Calculations on NbCa3NaN4 in P-1, No. 2 with r2SCANh yield a magnetization M of 0.00 μ_B/atom. With r2SCAN+rVV10, we obtain for cubic K2SiF6 in Fm-3m a magnetization M of 0.00 μ_B/atom. With r²SCAN, we obtain for Sc(IO3)(SeO3) in P3 a magnetization M of 0.00 μ_B/atom. Calculations on NbMn2Ge in I4/mmm, No. 139 with r²SCAN yield a magnetization M of 0.00 μ_B/atom. Calculations on Zn5Li4Si3 in P3m1, No. 156 with r2SCAN+rVV10 yield a magnetization M of 0.00 μ_B/atom. Calculations on PdNiRa2H6 in I4/mmm, No. 139 with r²SCAN yield a magnetization M of 0.00 μ_B/atom. With r2SCAN+rVV10, we obtain for AuSrNa3 in Cmcm, No. 63 a magnetization M of 0.00 μ_B/atom. Calculations on BaSrBe2Si2 in P-6m2 with r²SCAN yield a magnetization M of 0.00 μ_B/atom. Calculations on ThTe4 in P4/nmm, No. 129 with rev-vdW-DF2 yield a magnetization M of 0.00 μ_B/atom. Calculations on Pd2LaLi2 in I4/mmm, No. 139 with r²SCAN yield a magnetization M of 0.00 μ_B/atom. Calculations on IrLaC2 in Amm2, No. 38 with r²SCAN yield a magnetization M of 0.00 μ_B/atom. Calculations on GaCsH3 in R-3m, No. 166 with r²SCAN yield a magnetization M of 0.00 μ_B/atom.